[RPBE on rescaled r2SCAN geometries] elemental ruthenium in P63/mmc, hexagonal, interstitial Cl (Cl_i), 1 bar Cl2 atmosphere, in the absence of compound formation (remark: not checked against measurements; the small cell strains the interstitial, raising its energy): common logarithm of the equilibrium Cl-to-host atom ratio in solid solution at 100 °C = -98.6, common logarithm of the equilibrium Cl-to-host atom ratio in solid solution at 400 °C = -56.8, common logarithm of the equilibrium Cl-to-host atom ratio in solid solution at 800 °C = -37.4
[r2SCAN+rVV10 on rescaled r2SCAN geometries] Rh in Fm-3m, interstitial Cl, under 1 bar each of HCl and H2, if no compound forms (remark: not checked against measurements; the small cell strains the interstitial, raising its energy): common logarithm of the equilibrium Cl-to-host atom ratio in solid solution at 100 °C = -89.8, common logarithm of the equilibrium Cl-to-host atom ratio in solid solution at 400 °C = -52.2, common logarithm of the equilibrium Cl-to-host atom ratio in solid solution at 800 °C = -34.8
[r2SCAN+rVV10 on rescaled r2SCAN geometries] molybdenum in Im-3m, cubic, interstitial Cl (Cl_i), HCl and H2 partial pressures of 1 bar each, compound formation neglected (remark: not checked against measurements): common logarithm of the equilibrium Cl-to-host atom ratio in solid solution at 100 °C = -100.2, common logarithm of the equilibrium Cl-to-host atom ratio in solid solution at 400 °C = -57.7, common logarithm of the equilibrium Cl-to-host atom ratio in solid solution at 800 °C = -37.8
[r2SCAN+rVV10 on rescaled r2SCAN geometries] iridium in Fm-3m, cubic, Cl trapped at a vacancy, vacancies in thermal equilibrium, Cl2 partial pressure of 1 bar, neglecting compound formation (remark: not checked against measurements): common logarithm of the equilibrium Cl-to-host atom ratio in solid solution at 100 °C = -61.7, common logarithm of the equilibrium Cl-to-host atom ratio in solid solution at 400 °C = -35.7, common logarithm of the equilibrium Cl-to-host atom ratio in solid solution at 800 °C = -23.6
[r²SCAN] ruthenium monoaluminide in Pm-3m, cubic, interstitial Cl (Cl_i), 1 bar Cl2 atmosphere, in the absence of compound formation (remark: not checked against measurements): common logarithm of the equilibrium Cl-to-host atom ratio in solid solution at 100 °C = -67.8, common logarithm of the equilibrium Cl-to-host atom ratio in solid solution at 400 °C = -39.8, common logarithm of the equilibrium Cl-to-host atom ratio in solid solution at 800 °C = -26.7
[r²SCAN] OsAl in Pm-3m, interstitial Cl, under 1 bar each of HCl and H2, if no compound forms (remark: not checked against measurements): common logarithm of the equilibrium Cl-to-host atom ratio in solid solution at 100 °C = -99.4, common logarithm of the equilibrium Cl-to-host atom ratio in solid solution at 400 °C = -57.4, common logarithm of the equilibrium Cl-to-host atom ratio in solid solution at 800 °C = -37.9
[r2SCAN+rVV10 on rescaled r2SCAN geometries] AlSc in Pm-3m, cubic, interstitial Cl (Cl_i), HCl and H2 partial pressures of 1 bar each, compound formation neglected (remark: not checked against measurements): common logarithm of the equilibrium Cl-to-host atom ratio in solid solution at 100 °C = -27.5, common logarithm of the equilibrium Cl-to-host atom ratio in solid solution at 400 °C = -17.5, common logarithm of the equilibrium Cl-to-host atom ratio in solid solution at 800 °C = -12.7